First-principles data

* TiN(111) with a complete O monolayer at the would-be N positions and 1/3 ML of H bound to O, C atom (in CHF2; bonded to H and 2 F, and to O of the surface) of reacted CF2 (turned into CHF2 (with H from the slab, on O)), surface coverage 1.08 nm⁻²: r2SCAN ΔSCF on r2SCAN+rVV10 geometries (remark: its lab check passed, but had no case like this; an idealized termination; other products may be lower) E_B(C 1s) (E_F = 0, calibrated to one experimental line) 291.52 eV
* bare (0001) β-Si3N4, C atom (bonded to H and C, and to Si of the surface) of intact adsorbed dicobalt hexacarbonyl tert-butylacetylene, surface coverage 0.67 nm⁻²: r2SCAN ΔSCF on r2SCAN+rVV10 geometries (remark: its lab check passed, but had no case like this; the surface is metastable, as it has a lower form; partly dissociated, with a bond stretched by over 18%; at best metastable, as a reacted form is lower; a bond of the surface opens) C 1s binding energy (referenced to the vacuum level of the adsorbate-free surface, calibrated to one measured line) 287.81 eV
* bare (110)-oriented tantalum surface, C atom (bonded to 2 H, O and C) of intact adsorbed EtOH, surface coverage 0.81 nm⁻²: PBEsol ΔSCF on r2SCAN+rVV10 geometries (remark: at best metastable, as a reacted form is lower) E_B(C 1s) (E_F = 0, calibrated to one experimental line) 286.48 eV
* bare (110)-oriented tungsten surface, C atom (bonded to 3 H and C) of intact adsorbed Pt(MeCp)Me3, surface coverage 0.88 nm⁻²: PBEsol ΔSCF on r2SCAN+rVV10 geometries (remark: its lab check passed, but had no case like this; partly dissociated, with a bond stretched by over 18%; at best metastable, as a reacted form is lower) E_B(C 1s) (E_F = 0, calibrated to one experimental line) 284.80 eV